## Ti3Al7 (space group No. 2), In incorporated on the Al sublattice (site 3 of 4), 1 in 21
HSEsol results
density of states within about 0.4 eV of the Fermi energy: 0.344 states/eV per atom